Calculated properties

| Compound | Case | Theory | Remark | ⁷¹Ga quadrupolar coupling constant C_Q [MHz] | η (EFG) |
|---|---|---|---|---|---|
| amorphous oxide of In and Ga in the atomic ratio 1:2 | Ga atom (neighbours O at 1.86, 1.88 and 1.94 Å; H at 1.54 Å; nearest metal Ga at 3.12 Å; 1.54 Å from the defect) at interstitial H (charge -1; as H on metal; nearest metals Ga at 1.5 Å, Ga at 2.5 Å, Ga at 3.0 Å, Ga at 3.1 Å and Ga at 3.3 Å) | LAK on r²SCAN geometries | such values missed their lab check; a learned potential made the glass; usually not the lowest form at this charge | -32.3 | 0.82 |
| amorphous oxide of Ga and Zn in the atomic ratio 2:1 | Ga atom (bonded to 4 O at 1.79 to 1.88 Å) (the lower in coupling of 2 such), quenched structure 4, no defects | r2SCAN | such values missed their lab check; a learned potential made the glass | -20.0 | 0.51 |
| amorphous oxide of Ga and Zn in the atomic ratio 5:1 | Ga atom (bonded to 4 O at 1.82 to 1.91 Å), quenched structure 8, no defects | r2SCAN | such values missed their lab check; a learned potential made the glass | 20.9 | 0.25 |
| amorphous oxide of In and Ga in the atomic ratio 1:5 | Ga atom (bonded to 4 O; 2.30 Å from the defect) at interstitial H (charge -1; as H on metal; nearest metals In at 1.7 Å, Ga at 2.3 Å, Ga at 2.7 Å, Ga at 2.9 Å and Ga at 3.0 Å) | r2SCAN | such values missed their lab check; a learned potential made the glass; usually not the lowest form at this charge; includes a lasting rearrangement of the glass; the sign means little, as η is near 1 | 22.6 | 0.97 |